Calculated properties

| Compound | Space group | System | Theory | Remark | Substitution energy [eV] |
|---|---|---|---|---|---|
| ZrNi2Si2 | No. 129 | substitutional tungsten impurity at the zirconium site, 1 in 8 | DFT-PBEsol | - | 3.2 |
| Ti4Co7Ge6 | No. 229 | substitutional rhenium impurity at the titanium site, 1 in 8 | PET-OMat-S (machine-learned potential) | - | 2.8 |
| AgSn5Sb4 | No. 69 | substitutional aluminum impurity at the tin site (next to 1 Ag and 5 Sb), 1 in 15 | PET-OMAD-S (machine-learned potential) | - | 0.3 |
| Cd2HfSnO6 | No. 146 | substitutional indium impurity at the tin site, 1 in 4 | r2SCAN+rVV10 | doubtful: it includes the strain energy of another functional's geometry | 2.6 |
| GaBNP | No. 26 | substitutional silicon impurity at the boron site, 1 in 8 | TM | doubtful: the cell isn't fully relaxed | 0.4 |
| HfZr3Se6Te2 | Cm | Br substituting for Se (site 4 of 6), 1 in 24 | rev-vdW-DF2 | doubtful: it includes the strain energy of another functional's geometry | -0.3 |
| Zr2Pt3Se10 | No. 164 | substitutional antimony impurity at the selenium site (site 4 of 5), 1 in 30 | PET-OMat-S (machine-learned potential) | doubtful: it includes the strain energy of another functional's geometry | 2.3 |
| kesterite Cu2ZnSnSe4 | No. 82 | substitutional aluminum impurity at the copper site (site 1 of 2), 1 in 8 | DFT-r2SCAN | doubtful | 0.0 |
| WPO5 | No. 15 | substitutional antimony impurity at the phosphorus site, 1 in 4 | DFT-r2SCAN | - | 3.0 |
| wurtz-stannite Ag2CdGeS4 | - | substitutional arsenic impurity at the sulfur site (site 2 of 3), 1 in 16 | DFT-PBEsol | - | 1.5 |
| Ca4Al3Si | No. 25 | substitutional gallium impurity at the silicon site, 1 in 4 | DFT-HSE06 | - | 0.2 |
| tetragonal scheelite BiVO4 | - | substitutional phosphorus impurity at the bismuth site, 1 in 4 | DFT-HSE06 | - | 0.2 |
| Mg9Si5 | P63/m | Ag substituting for Mg (4-fold site), 1 in 18 | DFT-HSE06 | - | 0.6 |
| YPt2Ge2 | No. 67 | substitutional arsenic impurity at the germanium site (4-fold site), 1 in 12 | PET-MAD-S 1.6 (machine-learned potential) | - | 0.2 |
| KGaSb4 | No. 62 | substitutional zinc impurity at the gallium site, 1 in 8 | DFT-HSE06 | - | 0.9 |
| Hf3Ta2NbC6 | No. 2 | substitutional phosphorus impurity at the carbon site (next to 3 Hf, 2 Nb and 1 Ta), 1 in 12 | DFT-r2SCAN | - | 1.5 |
| ordered Hf0.75Ti0.25N | No. 123 | substitutional carbon impurity at the nitrogen site (next to 2 Hf and 4 Ti), 1 in 16 | DFT-r2SCAN | - | 1.1 |
| YTi2Co2 | No. 139 | substitutional copper impurity at the cobalt site, 1 in 10 | DFT-PBEsol | - | 0.7 |
| ScInMnSe3 | Cmcm | Tl substituting for In, 1 in 6 | DFT-r2SCAN | not the ground state | -0.4 |
| InGa2AsSb2 | No. 156 | substitutional tin impurity at the antimony site (next to 1 Ga and 3 In), 1 in 8 | DFT-r2SCAN | - | 0.7 |
| Cd5ZnTe6 | R3 | Sb substituting for Te (site 3 of 4), 1 in 12 | DFT (LDA) | doubtful: it includes the strain energy of another functional's geometry | 1.5 |
| Nb5Cu4Si4 | No. 87 | substitutional silver impurity at the copper site, 1 in 12 | DFT-HSE06 | - | 1.0 |
| MgLaSn | No. 194 | substitutional indium impurity at the magnesium site, 1 in 12 | SevenNet-0 (machine-learned potential) | - | 0.0 |
| NaBi2TaO6 | R3 | W substituting for Ta, 1 in 4 | r2SCAN+D3(BJ) | doubtful: it includes the strain energy of another functional's geometry | 3.9 |